| compound | system | theory | remark | result |
|---|---|---|---|---|
| an isolated pair of neutral La and Hf atoms | lowest electronic state found, relative to the separate atoms | scalar-relativistic ωB97M-V | not checked against measurements; lacks spin-orbit coupling, which matters here | E_int at R = 1.8 Å 7.876 eV; E_int at R = 2 Å 1.460 eV; E_int at R = 2.2 Å -1.244 eV; E_int at R = 2.4 Å -1.998 eV |
| C-decorated asymmetric Σ75 (3 -4 0)/(2 -11 10) grain boundary (52.2°) in bcc W | lowest-energy configuration found, 2.66 solute atoms/nm² | LAK + Landauer transport | the same calculation in r2SCAN missed its lab check on pure metals' clean boundaries | ΔRA relative to the clean boundary -0.096 fΩ m²; resistance-area product 1.91 fΩ m²; average probability that an electron coming from the (3 -4 0) grain is reflected 57.6 %; average probability that an electron coming from the (2 -11 10) grain is reflected 57.4 %; Landauer G/A 0.3012 ×10¹⁵ S/m² |
| amorphous InGaZnO4 of low density (4.75 g/cm³) | O atom (bonded to 1 In and 2 Zn; 3.03 Å from the defect) at an O vacancy holding one H (charge +1; as H on metal; the missing O was bonded to 2 In and 1 Zn; nearest metals In at 2.1 Å, Zn at 2.5 Å, In at 2.6 Å, Zn at 2.9 Å and Zn at 3.7 Å) | HSE06 on r²SCAN geometries | such values missed their lab check; a learned potential made the glass | C_Q(¹⁷O) 5.45 MHz |
| SiBr2CH3* → CH3* + SiBr2* on the Si-terminated C49-TiSi2(021) surface (a < c < b) | - | RPBE//rev-vdW-DF2 | not checked against measurements | energy change of the surface reaction, each species adsorbed on its own -0.21 eV |
| AlMe3 adsorbed on fluorinated hexagonal La2O3(0001), with 15.0 F per nm² | 0.83 intact molecules per nm² | HSE06-D3//r²SCAN+rVV10 | not checked against measurements; one of several forms of this termination; the surface is metastable, as it has a lower form | energy of adsorption from one-half of an isolated hexamethyldialuminum molecule -0.99 eV |
| gas-phase electron–RuH(PF3)2 collision process yielding the Ru(PF3)2⁺ fragment ion, a neutral H atom and 2 free electrons | - | PBE0-D3(BJ)//ωB97X-D3(BJ) | not checked against measurements | 0 K thermochemical threshold energy 9.88 eV |
| acid dissociation [Ti(C2H4NO2)(OH)3(H2O)] ⇌ [TiO(C2H4NO2)(OH)2(H2O)]⁻ + H⁺ in water | ligand, in any protonation state: glycinate | ωB97M-V/SMD//B3LYP-D4 with no outer waters and a literature proton hydration energy | this method missed its lab check; the method's mean absolute error on like measurements is 4.1 log units | dissociation constant (pKa, 25 °C) 6.9; ΔrG° at 25 °C 39.3 kJ mol⁻¹ |
| doubly H-occupied O vacancy in amorphous indium gallium zinc oxide (In:Ga:Zn = 2:3:1) | mean of the values at the individual sites | HSE06 (relaxed in HSE06) | a learned potential made the glass; not checked against measurements; the RPA puts such levels lower in energy | trap depth Ec − Et (0/2+) -0.46 eV; +2/0 defect level depth below the conduction band edge (positive = below EC), after any hop to a lower-energy site in each charge state -0.43 eV |
| reaction CuCl(NH2)(g) + e⁻ → CuCl(g) + NH2⁻(g) | - | r²SCAN-D4//ωB97X-D3(BJ) | not checked against measurements; the double hybrid and the other functionals disagree | 0 K thermochemical threshold energy 2.28 eV |
| OH-terminated α-cristobalite SiO2(101) bearing 4.9 single Si–OH groups per square nanometer | Cl atom (in C3H8ClOSi; bonded to Si) of the adsorbed product of the step O-Si(nPr)Cl2* + H2O → O-Si(nPr)Cl(OH)* + HCl (earlier: Si(nPr)Cl3 binds at O-H and loses Cl as HCl), adsorbed at a surface density of 0.61 × 10¹⁴ per cm² | r²SCAN ΔSCF on r²SCAN+rVV10 geometries | its lab check passed, but had no case like this; the product may have lower forms | Cl 2p3/2 XPS binding energy referred to the vacuum level of the surface before adsorption and calibrated to a single measured peak 205.43 eV |
| interstitial O2 in amorphous InGaZnO_x (In:Ga:Zn = 2:1:2) | Fermi level at the bottom of the conduction band, with O2 gas as the reference state | HSE06 hybrid DFT | a learned potential made the glass; not checked against measurements, and a related check on crystals missed; without dispersion | standard deviation σ of ΔEf(q = 0) over sites adjoining voids 0.44 eV; standard deviation σ of ΔEf(q = -1) over sites adjoining voids 0.36 eV; standard deviation σ of ΔEf(q = -2) over sites adjoining voids 0.32 eV |
| 4H-SiC | vanadium on the silicon site, at the 2a Wyckoff position with 4 C nearest neighbours, average distance 1.88 Å | r²SCAN with HSE06 band edges | this method missed its lab check | highest stable charge state 1 e; lowest stable charge state -1 e |